Simulation summary

- In3GaAl4N8 (P-4): DFT (r2SCAN) a-axis length 4.636 Å, unit-cell edge length c 9.123 Å
- Fe5Si3 (#229): DFT-PBEsol a-axis length 5.486 Å, mass density 7.312 g/cm³, nearest-neighbor distance averaged over all atoms 2.375 Å, mean separation ⟨d⟩ between silicon and its 8 closest neighbors 2.375 Å [observed: Fe5Si3 (P63/mcm): density = 6.474 g/cm³ (X-ray)]
- Al5B2N7 (#160): DFT (r2SCAN) a-axis length 2.961 Å, unit-cell edge length c 50.66 Å
- Hg2Zn4SSe5 (#8): hybrid DFT (HSE06) a-axis length 13.62 Å, unit-cell edge length b 4.100 Å, unit-cell edge length c 11.68 Å, mass density 6.145 g/cm³, nearest-neighbor distance averaged over all atoms 2.463 Å, β (conventional cell) 115.4 deg
- LaAg5F8 (#119), copper on the silver site (CuAg) (site 2 of 2), site fraction 1/10: DFT (r2SCAN) a-axis length 7.689 Å, unit-cell edge length c 7.169 Å, average distance from the impurity site to the 4 nearest atoms 2.088 Å, change in cell volume per atom -0.964 %
- YInSe3 (R3m), I substituting for Se (next to 1 In), 1 in 21: r²SCAN+D3(BJ) a-axis length 4.157 Å, unit-cell edge length c 29.47 Å, average distance from the dopant atom to the nearest neighboring atom 3.150 Å, change in cell volume per atom 2.639 %
- InAs, rhenium on the indium site (ReIn), with 6.25% rhenium: DFT (r2SCAN) a-axis length 6.081 Å, average distance from the impurity site to the 4 nearest atoms 2.405 Å, change in cell volume per atom -1.337 %
- Au2Zn3Sn2 (P63/mmc): DFT (r2SCAN) a-axis length 4.488 Å, unit-cell edge length c 15.90 Å